Calculations on cubic palladium nickel nitride (Pd2Ni6N) (space group Fm-3m) with HSE06 yield a density of electronic states g(E) within roughly 0.2 eV on either side of the Fermi level of 0.830 states/eV per atom.

With r²SCAN, we obtain for Ga_Co in L12 TaCo3 (on 1 of 24 sublattice sites) an a of 3.614 Å, a mean dopant–neighbour distance over the 12 closest atoms of 2.592 Å and a ΔV/V (per-atom volumes) of 1.096 %.

With HSE06, we obtain for a (10-10)-oriented surface of hexagonal Mg2RuGa intermetallic (space group P6_3/mmc) (14.9 Å thick film) a density of electronic states g(E) within roughly 0.2 eV on either side of the Fermi level of 0.419 states/eV per atom.

With PET-OMAD-S (machine-learned potential), we obtain for Hf substituting for Ta in ScTa2Al4 (space group I4/mmm) (1 in 8) a substitutional energy of 0.04 eV.